DFT results

Cd2UOsO8 (space group #65) | r²SCAN | electron DOS mass mde 4.4 m_0 | NC (300 K) 2.3e+20 cm⁻³ | energy offset of the second conduction band from the first 0.15 eV | effective hole mass 2.2 m_0 | valence-band density-of-states effective mass 3.2 m_0 | valence band effective density of states Nv at 300 K 1.5e+20 cm⁻³
La2ScZrP4 (space group #10) | r²SCAN | unscreened free-carrier plasma energy ħω_p 3.74 eV | minimum Drude plasma frequency over polarization directions 3.66 eV | lowest bulk plasmon energy 0.95 eV | width of the transparent region above the plasmon frequency 0.09 eV | solar absorptivity of the opaque material 61 % | VLT (10 nm film) 35 %
Ca3ZnIn2 (space group #65) | r²SCAN | lightness (L*) 81 | a* coordinate in CIELAB color space 1 | b* value 2 | chroma (C*ab) 2
Cs2CuAmBr6 (space group Fm-3m) | r²SCAN+rVV10 | ΔEf -1.66 eV per atom